When the complex formed by a substitutional Sc impurity at the Mg site and a Mg-site vacancy in cubic MgO (space group Fm-3m, #225) (charge +2, spin 3/2, about C2v symmetry, nucleus: Mg with 6 O at 2.01 to 2.24 Å, 2.24 Å from the atom with the most spin, mean of 2 alike) is calculated with DD-PBE0 on HSE06 geometries (remark: the isotropic part lacks core polarization), the isotropic ²⁵Mg hyperfine coupling a is 1.74 MHz and the axial ²⁵Mg hyperfine coupling b (A∥ = a + 2b) is -0.30 MHz.